formula  space group  theory  remark  ΔH_mix relative to GaAlSb2 (R3m) and GaAlAs2 (R3m) [meV atom⁻¹]
GaAlSbAs  R3m  GGA-PBE  doubtful: the cell and its end members may not have kept one structure  22.10